Computed values

| Compound | Space group | System | Theory | Remark | Result |
|---|---|---|---|---|---|
| bromellite (BeO) | - | fluorine-hydrogen pair (F_O–H_i), charge 0, Cs symmetry, local vibrational mode: the 2nd highest of 3, a bend or wag of H across its bonds to Be and Be | RPBE at r2SCAN's lattice | - | ν_harm 1386 cm-1 |
| tetragonal WSi2 | I4/mmm | osmium diffusion via vacancies, W-substitutional, in a pair with V_W, rich limits at Δμi = 0 or zero vacancy formation energy, whichever is reached first, without other compounds | PBEsol on r2SCAN geometries | the same calculation in r2SCAN missed its lab check; may not be converged with the cell's size; an upper bound; diffusion in real samples may be far faster | Q with thermal equilibrium vacancies (W-rich limit) 9.71 eV; Q with thermal equilibrium vacancies (Si-rich limit) 8.37 eV |
| gaseous NbH3(NH2NH)Cp | - | - | ωB97X-D3(BJ) | - | permanent electric dipole moment (μ) 3.41 D |
| Si(CH3)2(OC(CH3)(CHC(CH3)(O)))* → acac* + Si(CH3)2* on Cu(111) | - | acac: acetylacetonate | RPBE//rev-vdW-DF2 | no saddle was found on the path | energy barrier of the proposed pathway from the adsorbed reactant 0.95 eV |
| H-Si(100) surface (2×1, 1 H on each dimer atom) | - | etch step (*Si)2(*SiH)SiH + CF3(g) → (*Si)2(*SiH)Si• + CHF3(g) (CF3• taking H), computational cell spanning 1.18 nm² in the surface plane | HSE06-D3(BJ)//r2SCAN+rVV10 | its k-points omit Γ, so the gap may be too wide | theoretical E_gap (thin slab, incl. surface states, before reaction) 2.12 eV; slab valence band maximum (VBM) including surface states, relative to vacuum, before reaction -5.50 eV; lowest unoccupied level of the slab relative to the vacuum level before reaction -3.38 eV; theoretical thin-slab band gap including surface states at the transition state 2.05 eV; theoretical thin-slab band gap including surface states after the reaction step and removal of any gaseous product 1.47 eV; highest occupied energy level of the slab relative to vacuum after the reaction step and removal of any gaseous product -5.30 eV |
| monoclinic InGaZnO4 | P2/m | nitrogen-nitrogen pair (N_O–N_O), Ga and Zn ordered in rows, charge +1, spin 1/2, on the O site with 2 Ga and 2 Zn at a mean 1.99 Å and the O site with 2 Ga and 2 Zn at a mean 1.99 Å, about C2h symmetry, nucleus: O with 1 Zn at 2.01 Å and 3 In at 2.17 to 2.20 Å, 3.44 Å from the atom with the most spin, mean of 4 alike | DD-PBE0 on HSE06 geometries | - | isotropic hyperfine interaction with the oxygen-17 nucleus -2.06 MHz; electron–nuclear dipolar coupling constant T for ¹⁷O (A∥ = A_iso + 2T) -0.79 MHz; nuclear quadrupole coupling constant of ¹⁷O -1.10 MHz; Voronoi atomic spin population ρ 0.004 electrons |
| bond-switching model of amorphous SiO2 at normal density | - | reaction Si-O + HBr → Si-Br + H-O of one molecule with one Si-O bond, site selected as typical, Si–O distance 1.61 Å, first shell of 4 O for the attacked Si and 2 Si for the leaving O, Si–O–Si = 146° | PBE0-D3(BJ) on r2SCAN+rVV10 geometries | the glass is a bond-switching model; the attacked bond doesn't fully break | theoretical Γ-point band gap of the cell at the transition state 6.40 eV; theoretical zone-centre energy gap of the cell at the product geometry 6.82 eV |
| polar orthorhombic (Pca21) ZrO2 with Mg on 6.25% of the cation sites and compensating vacancies on 3.12% of the O sites | - | (111) film at 0% biaxial strain, one quasi-random Zr30Mg2O62 cell | r2SCAN+rVV10 | - | mean atomic charge of O from Bader analysis -1.35 e |
| tetragonal ZrSiO4 | I41/amd | fluorine-nitrogen pair (F_O–N_O), charge +1, spin 1/2, about Cs symmetry, nucleus: Si with 3 O at 1.62 to 1.63 Å and 1 N at 1.74 Å, 1.74 Å from the atom with the most spin | PBEsol on HSE06 geometries | the isotropic part lacks core polarization | isotropic hyperfine constant a(²⁹Si) 30.5 MHz; ²⁹Si anisotropic hyperfine parameter b (with A∥ = a + 2b) 0.95 MHz |
| Pb substitutional at the Te site of freestanding single-layer 2H-MoTe2 | - | - | rev-vdW-DF2 | such values missed their lab check | (+/0) donor level above the valence band 0.07 eV; (+/0) donor level below the conduction band 1.04 eV; ε(+1/0) vs. vacuum -5.01 eV; (0/−) acceptor level above the valence band 0.77 eV; (0/−) acceptor level below the conduction band 0.34 eV; ε(0/-1) vs. vacuum -4.31 eV |
| amorphous HfO2 with 6.7 OH per nm², then with OH replaced by F at 6.7 per nm² | - | recoil ejection of HfF from the surface, outward normal recoil of the whole HfF group, 2 Hf-O and 3 Hf-F bonds to the surface, Hf 1.90 Å below the highest atom, 1.19 nm² cell at 0 K | r2SCAN molecular dynamics | not checked against measurements; a learned potential made the glass | estimated outward kinetic energy of the ejected HfF3O after a recoil of 16.91 eV 0.30 eV; estimated outward kinetic energy of the ejected HfF3O after a recoil of 21.97 eV 3.62 eV; estimated outward kinetic energy of the ejected HfF3O after a recoil of 28.35 eV 7.60 eV |
| 4H-SiC | - | complex formed by magnesium replacing silicon and vanadium replacing silicon, most stable geometry for each charge state | DFT-HSE06 | its two charges lie on unlike sites or axes; not checked against measurements | (0/-1) charge transition level above the VBM at -1.5% hydrostatic volume change 0.795 eV; (0/-1) charge transition level above the VBM at +1.5% hydrostatic volume change 0.788 eV; thermodynamic transition level ε(0/-1) relative to the valence band maximum under -2% biaxial strain in the (001) plane 0.818 eV; thermodynamic transition level ε(0/-1) relative to the valence band maximum under +2% biaxial strain in the (001) plane 0.617 eV; CTL (0/-1) from the valence band edge at -1% strain, [100] uniaxial loading, most favourable orientation 0.776 eV; CTL (0/-1) from the valence band edge at +1% strain, [100] uniaxial loading, most favourable orientation 0.788 eV |
| the reaction HCOOH* → HCOO* + H* on Ru(0001) precovered with 1.3 chd per nm² | - | 1.59 nm² cell, chd: 1,3-cyclohexadiene | harmonic transition-state theory on rev-vdW-DF2 | this method missed its lab check on clean surfaces' barriers; the search may have missed a lower arrangement of the layer; any barrier to entering the layer is left out | log10 of the reactive sticking coefficient at 300 °C, neglecting site blocking by the layer 0.0 |
| gas-phase formation of AlH2Cl and CH4 from AlH(CH3)Cl and H2 by protonolysis | - | - | ωB97M-V//ωB97X-D3(BJ) | - | Eckart tunnelling correction κ for the highest-energy TS at 100 °C 6; Eckart tunnelling correction κ for the highest-energy TS at 200 °C 2.7; Eckart tunnelling correction κ for the highest-energy TS at 300 °C 1.9; Eckart tunnelling correction κ for the highest-energy TS at 400 °C 1.6 |
| K/Nb co-doped perovskite CaTiO3 (4 K_Ca + 4 Nb_Ti per 8 f.u.) | - | SQS, no configurational averaging, zero stress, space group: P1, pseudocubic axes: a ≤ b ≤ c | r2SCAN+rVV10 | not checked against measurements; the perovskite cell's tilts and polarity may come from its cation order | greatest deviation of any interaxial angle from 90° 0.2 ° |
| orthorhombic ZrSi2 | Cmcm | titanium replacing zirconium, chemical-potential range limited by precipitation of the pure elements or by vacancies forming spontaneously, without other compounds as competing phases | DFT-r2SCAN | not checked against measurements | heat of solution of bulk titanium at the Zr-rich limit 0.22 eV; heat of solution of bulk titanium at the Si-rich limit -1.36 eV |